Calculations on Pt(NH3)2(OH)Cl·H2O (P2_1/c) with r2SCAN+rVV10 yield a m* of holes at 19° from the normal to (001) of 29 m₀ and a hole eff. mass (b direction) of 42 m₀.

Calculations on RbNbOI4 (C2) with r2SCAN+rVV10 yield a hole eff. mass (b direction) of 0.44 m₀, a hole eff. mass (17° from [101]) of 3.9 m₀ and a hole eff. mass (14° from [10−1]) of 12 m₀.

Calculations on barium cadmium niobate (P-3m1) with r2SCAN yield an effective mass of holes in the a–b plane of 1.4 m₀ and a hole mass parallel to the c-axis of 1.5 m₀.

With r2SCAN+rVV10, we obtain for HfTl2Cl4F2 (C2/m) a hole eff. mass (2° from [10−1]) of 0.88 m₀, a hole eff. mass (b direction) of 3.0 m₀ and a m* of holes at 26° from the normal to (001) of 4.9 m₀.